Computed values

Task: estimate the r²SCAN result for Cd2AlGaBi2Te2 (Pm).
Answer: mixing energy relative to CdGaBiTe and CdAlBiTe in the R3m structure 1.210 meV per atom